Calculations on cubic TiPtPb intermetallic [F$\bar{4}$3m, No. 216] (constrained to the HfPtPb lattice) with GLLB-SC yield a calculated direct band gap of 1.586 eV.
Calculations on monoclinic CsHP$_2$MoO$_9$ [P2$_1$/c, No. 14] with DFT-HSE06 yield a calculated direct band gap of 4.874 eV, a Hill-averaged shear modulus G$_H$ of 10.53 GPa, an E$_{Hill}$ of 26.62 GPa, a Poisson's ratio (Hill) of 0.264, a longitudinal wave speed c$_L$ in a polycrystal of 3.215 km/s and a transverse sound velocity v$_t$ of the polycrystalline aggregate of 1.821 km/s.
With HSE06@PBE, we obtain for mixed-valence perovskite AuCsBr₃ (-2.4% (001) biaxial strain) a calculated direct band gap of 0.806 eV. When unstrained AuCsBr3 (I4/mmm) is measured, the band gap is 1.6 eV.
With r2SCAN0, we obtain for LaAgSeTe [R-3m] a calculated direct band gap of 3.122 eV.